Simulation summary

| Crystal | Case | Method | Calculated energy gap (at the transition state) [eV] |
|---|---|---|---|
| Zn/Si co-substituted wurtzite Al₀.₆₇Sc₀.₃₃N with cation-site fractions of 8.33% Zn and 8.33% Si | stress-free, one Al₂₄Sc₁₆Si₄Zn₄N₄₈ SQS, homogeneous ferroelectric reversal along the path through the layered-hexagonal nonpolar reference | HSE06 on r²SCAN+rVV10 geometries | 2.7 |